Calculated properties

[rev-vdW-DF2] Nb on Se's site in free-standing monolayer 2H-WSe2: most stable charge with Fermi level in mid gap = 0.00 e
[HSE06] cross-layer Mo_SV_S complex in suspended monolayer 2H-MoS2: most stable charge with Fermi level in mid gap = 0.00 e, highest stable charge = 1 e, lowest stable charge = -1 e
[r2SCAN+rVV10] substitutional defect Ag_Se in an unsupported 2H-MoSe2 sheet one monolayer thick: most stable charge with Fermi level in mid gap = 0.00 e
[r2SCAN+rVV10] free-standing 2H-WS2 monolayer with an C interstitial inside the layer (remark: a further charge may be stable): most stable charge with Fermi level in mid gap = 0.00 e
[HSE06] chlorine ad-atom on a free-standing single sheet of hexagonal BN: most stable charge with Fermi level in mid gap = -1 e, highest stable charge = 0.00 e, lowest stable charge = -1 e
[rev-vdW-DF2] an adatom of O on free-standing monolayer phosphorene: most stable charge with Fermi level in mid gap = 0.00 e
[rev-vdW-DF2] substitutional defect Hf_Te in an unsupported 2H-MoTe2 sheet one monolayer thick: most stable charge with Fermi level in mid gap = 0.00 e
[rev-vdW-DF2] free-standing InSe monolayer with Ni at the Se site: most stable charge with Fermi level in mid gap = 0.00 e
[rev-vdW-DF2] C_S in free-standing monolayer 1T-SnS2 (remark: a further charge may be stable): most stable charge with Fermi level in mid gap = 1 e